Calculated properties

The (21-31) surface plane of Chevrel phase CeMo<sub>6</sub>S<sub>8</sub> was studied in r2SCAN+rVV10, where its surface energy γ equals 0.99 J/m^2. Within r2SCAN meta-GGA, the (102) surface plane of ordered CaGe<sub>0.5</sub>Si<sub>0.5</sub>N<sub>2</sub> in I-42m, tetragonal (remark: perhaps lowered by a distortion) is found to have a surface energy γ of 0.47 J/m^2.